Simulation summary

At the transition-state theory on optB88-vdW//r2SCAN+rVV10 (no better than guessing on published processes) level, the initial uptake of tricarbonyl(trimethylenemethane)ruthenium with no inhibitor on clean Ir(111) vs. amorphous SiO2 with 4.1 OH/nm² (precursor at 10 Pa) (remark: r2SCAN+rVV10 missed its lab check on sticking probabilities; first steps on ideal surfaces, not a film's selectivity; one patch of a glass that a learned potential made; the reference surface relaxed to a lower form; the slab has a lower form; this approach missed its lab check on selectivity; uptake on Ir(111) may be too high) shows a log10 of the uptake rate on Ir(111) over that on SiO2 (150 °C) of 4.6.